decomposition step of surface-bound cyclic C(CHCH2)CH(O)CHCHCHCH to cyclic C(CHCH)CH(O)CHCHCHCH plus adsorbed H on Ru(10-15)
functional: harmonic transition-state theory on optB88-vdW//rev-vdW-DF2
remark: the same calculation in rev-vdW-DF2 missed its lab check on barriers
log10 of the forward rate constant in s⁻¹ (200 °C): 5.0
log10 of the forward rate constant in s⁻¹ (300 °C): 6.3
log10 of the forward rate constant in s⁻¹ (400 °C): 7.3
log10 of the backward rate constant in s⁻¹ (300 °C, per site at unit coverages): 5.9

dissociation of adsorbed N2H4 into adsorbed NH2NH and H on Mo(110) with 2.3 preadsorbed Cp ligands per nm², slab area 1.75 × 10⁻¹⁴ cm² per cell
functional: harmonic transition-state theory on RPBE//rev-vdW-DF2
remark: the barrier may be too high, as the path starts above the reactants' lowest state
log10 of the forward rate constant in s⁻¹ (200 °C): 6.4
log10 of the forward rate constant in s⁻¹ (300 °C): 7.5
log10 of the forward rate constant in s⁻¹ (400 °C): 8.3
log10 of the backward rate constant in s⁻¹ (300 °C, per site at unit coverages): -4.3